Calculated properties

At the r2SCAN+rVV10 level, Ba3N [P6_3/mcm] shows a net magnetic moment μ of 0.0 Bohr magnetons per atom. According to r²SCAN, ZnCa2Sr [P4mm] has an atomic volume of 36 Å³ per atom. At the HSE level, NbFeBa2O6 [Fm-3m] shows a calculated direct band gap of 3.37 eV. According to r²SCAN, CuAl2-type NiTa2(112) [I4/mcm] (no spin) has a WF of 4.3 eV. According to r²SCAN, Cd3AuK [I4mm] has a shear modulus μ of 10 GPa and a Young's modulus E of 27 GPa. According to r2SCAN+rVV10, SnSrLi2Te4(100) [I-42m] has a specific surface energy of 0.4 J/m². At the r²SCAN level, Ga9Ir3Ho2(010) [Cmcm] shows a specific surface energy of 1.4 J/m². According to derived from HSE06, and from the study of doping limits (r2SCAN, against HSE06's band edges), CuAlTe2 [I-42d] has an energy difference between the n-type and p-type doping limits of 1.21 eV.